First-principles data

Formula	Symmetry	Case	Theory	Remark	Result
intermetallic SrMgAu₂	P4/mmm, no. 123	-	AM05	-	formation energy from the elements -0.6 eV per atom
ZrSnPtS₆ (zirconium tin platinum sulfide)	P3m1, no. 156	+1.5% shear strain between [11-20] and [1-100]	rVV10	-	strain energy Es 0.813 meV per atom; shear stress σs 0.792 GPa
In₃GaSe₃S	R3m, no. 160	+1.5% shear strain between [1-100] and [0001]	HSE06+D3(BJ)	-	calculated bandgap energy 1.2 eV
BaAsPN4	Cc	-	PET-MAD-S 1.6 (machine-learned potential)	-	formation energy from the elements -0.6 eV per atom
Ag₆N₂O₆SeS	R3, no. 146	-	DFT (r2SCAN)	-	CBM effective mass 0.55 m_e
Cs2Te5	C2/m	-	DFT (r2SCAN)	-	formation energy from the elements -0.7 eV per atom
intermetallic MgPt₅	Cmmm, no. 65	-	EAM (force field)	-	min. optical phonon freq. at Γ (imag. as negative) 85.99 cm^-1
intermetallic Sc₃CoAl₃Sn₂	P6̄2m, no. 189	on the lattice of Sc3CoAl3Ge2	GAM	-	electronic density of states near the Fermi level (within about 0.2 eV) 0.387 states/eV per atom
HfSnPtSe6	Cm	on the lattice of TiSnPtSe6	evGW@r²SCAN	-	calculated bandgap energy 1.5 eV
CaSn₂Se₃ (calcium tin selenide)	Immm, no. 71	+2.25% shear strain between [001] and [010]	DFT (r2SCAN)	doubtful	orientationally averaged refractive index in the long-wavelength limit 3.974
IrZnCuGa	F-43m	-	hybrid DFT (HSE06)	without LO-TO splitting	maximum zone-center phonon frequency (no LO-TO splitting) 203 cm^-1
Sc₂SiO₅	Cmc2₁, no. 36	-	TM	doubtful: it includes the strain energy of another functional's geometry	formation energy from the elements -3.3 eV per atom